DFT results

## OH-terminated a-Ta2O5 (4.7 groups/nm²) following O–H* + Ru(tmm)(CO)3(g) → O–Ru(CO)3(tmm·H)*, reaction Ru(CO)3(tmm·H)* + H2 → RuH(CO)3* + tmm·H2, supercell area of 1.27 nm²
r2SCAN+rVV10 results
remark: one patch of a glass that a learned potential made; the slab has a lower form
product-state length of the newly formed Ru–H bond: 1.60 Å